Calculated properties

Compound; Case; Method; Remark; Isotropic component of the ¹⁷⁷Hf hyperfine tensor [MHz]; ¹⁷⁷Hf anisotropic hyperfine parameter b (A∥ = a + 2b) [MHz]
m-hafnium dioxide; oxygen interstitial, charge +1, spin 1/2, about C1 symmetry, nucleus: Hf with 7 O at 2.04 to 2.29 Å, 3.58 Å from the atom with the most spin; DD-PBE0 on HSE06 geometries; the isotropic part lacks core polarization; -4.78; -0.08